First-principles data

baddeleyite-type HfO2, F-H pair (F_O–H_i), oxygen site having 3 hafnium neighbours, mean distance 2.08 Å, excess of spin-up over spin-down worth 1 μB at charge -1 and 0 μB at charge -2, charge -2 relaxed to a metastable form; DD-r²SCAN (remark: one charge is never the lowest (negative U); such values missed their lab check); vertical excitation energy from the defect level to the CBM, initial charge state -2: 1.17 eV